DFT results

Within r2SCAN+rVV10, the reaction O-H* + O-Al(OMe)2* → (O)2Al(OMe)* + MeOH (later ligand exchange; following O-H* + Al(OMe)3 → O-Al(OMe)2* + MeOH; the grafted Al is bonded to one O and two OH of the surface) on hydroxylated α-Al2O3(0001) slab carrying 15.3 bridging OH groups per square nanometre (in-plane supercell area of 1.37 nm²) is found to have a H-O distance at the transition state (a bond that the reaction forms) of 1.16 Å, a O-H distance at the transition state (a bond that the reaction breaks) of 1.27 Å, a Al-O distance at the transition state (a bond that the reaction breaks) of 1.95 Å and a lower bound on the transition state's imaginary frequency of 618 cm-1.